Simulation summary

r²SCAN predicts that a dilute Al solute in La7Pd3 (P63mc) has a solution energy of Al on the Pd site of -0.55 eV, an enthalpy of solution of Al substituting for Pd at the solubility limit of 0.45 eV, a ΔV per Al-for-Pd substitution of 8.2 Å³ and a binding energy E_bind of the Al–vacancy pair (Al on the Pd sublattice) of 0.10 eV.